Computed values

Compound & Space group & Case & Theory & Remark & Result \\
\hline
TaScBa$_2$S$_6$ & P2$_1$/c & p-type carriers & HSE06 + SOC & - & S (900 K, doping 1e+18 cm⁻³) 791 μV/K; S (900 K, doping 1e+19 cm⁻³) 598 μV/K; S (900 K, doping 1e+20 cm⁻³) 401 μV/K; S (900 K, doping 1e+21 cm⁻³) 211 μV/K \\
La$_2$Si$_2$O$_7$ & C2/m & p-type carriers & HSE06 + SOC & - & S (900 K, doping 1e+18 cm⁻³) 833 μV/K; S (900 K, doping 1e+19 cm⁻³) 635 μV/K; S (900 K, doping 1e+20 cm⁻³) 437 μV/K; S (900 K, doping 1e+21 cm⁻³) 243 μV/K \\
GaMgY & P$\bar{6}$2m & n-type carriers & HSE06 + SOC & - & S (900 K, doping 1e+18 cm⁻³) -28 μV/K; S (900 K, doping 1e+19 cm⁻³) -28 μV/K; S (900 K, doping 1e+20 cm⁻³) -32 μV/K; S (900 K, doping 1e+21 cm⁻³) -52 μV/K \\
Mg$_4$GeSi & P4/mmm & p-type carriers & r2SCAN + SOC & The undoped crystal's own electrons and holes change the coefficient by 10 μV/K or more up to 10¹⁹ per cm³ at 600 K and up to 10²⁰ at 900 K, and the second set's often at heavier doping and lower temperature too. Those values hang on the gap, and on giving electrons and holes the same relaxation time. r2SCAN usually makes a gap too narrow. HSE06 gives these bands a gap of 0.39 eV & S (900 K, doping 1e+18 cm⁻³) 18 μV/K; S (900 K, doping 1e+19 cm⁻³) 142 μV/K; S (900 K, doping 1e+20 cm⁻³) 285 μV/K; S (900 K, doping 1e+21 cm⁻³) 125 μV/K \\
tetragonal CsAuBr3 perovskite & I4/mmm & holes & r2SCAN + SOC & The undoped crystal's own electrons and holes change the coefficient by 10 μV/K or more up to 10¹⁹ per cm³ at 600 K and up to 10¹⁹ at 900 K, and the second set's often at heavier doping and lower temperature too. Those values hang on the gap, and on giving electrons and holes the same relaxation time. r2SCAN usually makes a gap too narrow. HSE06 gives these bands a gap of 0.72 eV & S (900 K, doping 1e+18 cm⁻³) 2 μV/K; S (900 K, doping 1e+19 cm⁻³) 133 μV/K; S (900 K, doping 1e+20 cm⁻³) 220 μV/K; S (900 K, doping 1e+21 cm⁻³) 75 μV/K \\
La$_2$O$_4$ & C2/m & n-type carriers & HSE06 + SOC & - & S (900 K, doping 1e+18 cm⁻³) -684 μV/K; S (900 K, doping 1e+19 cm⁻³) -486 μV/K; S (900 K, doping 1e+20 cm⁻³) -293 μV/K; S (900 K, doping 1e+21 cm⁻³) -127 μV/K \\
Hg$_2$P$_2$O$_7$·2H$_2$O & P$\bar{1}$ & p-type carriers & HSE06 + SOC & The holes are so heavy that they may hop rather than move in bands, which the calculation assumes & S (900 K, doping 1e+18 cm⁻³) 791 μV/K; S (900 K, doping 1e+19 cm⁻³) 592 μV/K; S (900 K, doping 1e+20 cm⁻³) 394 μV/K; S (900 K, doping 1e+21 cm⁻³) 192 μV/K \\
MoO$_3$ & Pnma & p-type carriers & HSE06 + SOC & - & S (900 K, doping 1e+18 cm⁻³) 855 μV/K; S (900 K, doping 1e+19 cm⁻³) 657 μV/K; S (900 K, doping 1e+20 cm⁻³) 458 μV/K; S (900 K, doping 1e+21 cm⁻³) 261 μV/K \\
GaAlP2S8 & P222 & holes & HSE06 + SOC & - & S (900 K, doping 1e+18 cm⁻³) 730 μV/K; S (900 K, doping 1e+19 cm⁻³) 532 μV/K; S (900 K, doping 1e+20 cm⁻³) 335 μV/K; S (900 K, doping 1e+21 cm⁻³) 146 μV/K \\
SrB$_2$O$_4$ & Pbcn & n-type carriers & r2SCAN + SOC & - & S (900 K, doping 1e+18 cm⁻³) -556 μV/K; S (900 K, doping 1e+19 cm⁻³) -359 μV/K; S (900 K, doping 1e+20 cm⁻³) -172 μV/K \\
TaRhSr$_2$O$_6$ & I4/m & p-type carriers & r2SCAN + SOC & The undoped crystal's own electrons and holes change the coefficient by 10 μV/K or more up to 10¹⁸ per cm³ at 900 K, and the second set's often at heavier doping and lower temperature too. Those values hang on the gap, and on giving electrons and holes the same relaxation time. r2SCAN usually makes a gap too narrow. HSE06 gives these bands a gap of 2.99 eV & S (900 K, doping 1e+18 cm⁻³) 835 μV/K; S (900 K, doping 1e+19 cm⁻³) 658 μV/K; S (900 K, doping 1e+20 cm⁻³) 460 μV/K; S (900 K, doping 1e+21 cm⁻³) 264 μV/K \\
Tl4O3 & P21/m & electrons & r2SCAN + SOC & The undoped crystal's own electrons and holes change the coefficient by 10 μV/K or more up to 10¹⁸ per cm³ at 900 K, and the second set's often at heavier doping and lower temperature too. Those values hang on the gap, and on giving electrons and holes the same relaxation time. r2SCAN usually makes a gap too narrow. HSE06 gives these bands a gap of 1.19 eV & S (900 K, doping 1e+18 cm⁻³) -500 μV/K; S (900 K, doping 1e+19 cm⁻³) -357 μV/K; S (900 K, doping 1e+20 cm⁻³) -181 μV/K; S (900 K, doping 1e+21 cm⁻³) -66 μV/K \\
Cu$_2$K$_2$GeS$_4$ & P2/c & p-type carriers & r2SCAN + SOC & - & S (900 K, doping 1e+18 cm⁻³) 815 μV/K; S (900 K, doping 1e+19 cm⁻³) 618 μV/K; S (900 K, doping 1e+20 cm⁻³) 420 μV/K; S (900 K, doping 1e+21 cm⁻³) 219 μV/K \\
ZnBa$_3$O$_4$ & R$\bar{3}$c & p-type carriers & HSE06 + SOC & - & S (900 K, doping 1e+18 cm⁻³) 803 μV/K; S (900 K, doping 1e+19 cm⁻³) 604 μV/K; S (900 K, doping 1e+20 cm⁻³) 407 μV/K; S (900 K, doping 1e+21 cm⁻³) 213 μV/K \\
ilmenite SnCdO$_3$ & R$\bar{3}$ & n-type carriers & r2SCAN + SOC & - & S (900 K, doping 1e+18 cm⁻³) -437 μV/K; S (900 K, doping 1e+19 cm⁻³) -245 μV/K; S (900 K, doping 1e+20 cm⁻³) -90 μV/K \\
YAlO3 & R-3c & holes & HSE06 + SOC & - & S (900 K, doping 1e+18 cm⁻³) 809 μV/K; S (900 K, doping 1e+19 cm⁻³) 611 μV/K; S (900 K, doping 1e+20 cm⁻³) 416 μV/K; S (900 K, doping 1e+21 cm⁻³) 235 μV/K \\
Sc$_2$C$_3$N$_6$ & R$\bar{3}$c & n-type carriers & HSE06 + SOC & - & S (900 K, doping 1e+18 cm⁻³) -846 μV/K; S (900 K, doping 1e+19 cm⁻³) -648 μV/K; S (900 K, doping 1e+20 cm⁻³) -450 μV/K; S (900 K, doping 1e+21 cm⁻³) -252 μV/K \\
SnIn$_2$S & I$\bar{4}$2d & p-type carriers & r2SCAN + SOC & The undoped crystal's own electrons and holes change the coefficient by 10 μV/K or more up to 10¹⁹ per cm³ at 300 K, up to 10²⁰ at 600 K and up to 10²⁰ at 900 K, and the second set's often at heavier doping and lower temperature too. Those values, of which some even have their sign reversed, hang on the gap, and on giving electrons and holes the same relaxation time. r2SCAN can close a real gap. HSE06 gives these bands a gap of 0.25 eV & S (900 K, doping 1e+18 cm⁻³) -66 μV/K; S (900 K, doping 1e+19 cm⁻³) -45 μV/K; S (900 K, doping 1e+20 cm⁻³) 168 μV/K; S (900 K, doping 1e+21 cm⁻³) 170 μV/K \\
Sc$_2$CaTe$_4$ & P2/m & p-type carriers & HSE06 + SOC & - & S (900 K, doping 1e+18 cm⁻³) 146 μV/K; S (900 K, doping 1e+19 cm⁻³) 303 μV/K; S (900 K, doping 1e+20 cm⁻³) 163 μV/K \\
K2Se2O7 & C2/c & electrons & HSE06 + SOC & - & S (900 K, doping 1e+18 cm⁻³) -593 μV/K; S (900 K, doping 1e+19 cm⁻³) -396 μV/K; S (900 K, doping 1e+20 cm⁻³) -206 μV/K; S (900 K, doping 1e+21 cm⁻³) -55 μV/K \\
NASICON-type CaZr$_4$P$_6$O$_{24}$ & - & p-type carriers & HSE06 + SOC & The holes are so heavy that they may hop rather than move in bands, which the calculation assumes & S (900 K, doping 1e+18 cm⁻³) 810 μV/K; S (900 K, doping 1e+19 cm⁻³) 612 μV/K; S (900 K, doping 1e+20 cm⁻³) 414 μV/K; S (900 K, doping 1e+21 cm⁻³) 218 μV/K \\
HP-Bi$_2$O$_3$ & - & p-type carriers & r2SCAN + SOC & - & S (900 K, doping 1e+18 cm⁻³) 767 μV/K; S (900 K, doping 1e+19 cm⁻³) 569 μV/K; S (900 K, doping 1e+20 cm⁻³) 371 μV/K; S (900 K, doping 1e+21 cm⁻³) 177 μV/K \\
Be$_2$GeSiP$_4$ & I$\bar{4}$ & n-type carriers & r2SCAN + SOC & The undoped crystal's own electrons and holes change the coefficient by 10 μV/K or more up to 10¹⁸ per cm³ at 900 K, and the second set's often at heavier doping and lower temperature too. Those values hang on the gap, and on giving electrons and holes the same relaxation time. r2SCAN usually makes a gap too narrow. HSE06 gives these bands a gap of 1.55 eV & S (900 K, doping 1e+18 cm⁻³) -523 μV/K; S (900 K, doping 1e+19 cm⁻³) -339 μV/K; S (900 K, doping 1e+20 cm⁻³) -177 μV/K; S (900 K, doping 1e+21 cm⁻³) -105 μV/K \\
PdSO4 & C2/c & electrons & r2SCAN + SOC & The undoped crystal's own electrons and holes change the coefficient by 10 μV/K or more up to 10¹⁸ per cm³ at 900 K, and the second set's often at heavier doping and lower temperature too. Those values hang on the gap, and on giving electrons and holes the same relaxation time. r2SCAN usually makes a gap too narrow. HSE06 gives these bands a gap of 3.15 eV & S (900 K, doping 1e+18 cm⁻³) -751 μV/K; S (900 K, doping 1e+19 cm⁻³) -586 μV/K; S (900 K, doping 1e+20 cm⁻³) -388 μV/K; S (900 K, doping 1e+21 cm⁻³) -192 μV/K \\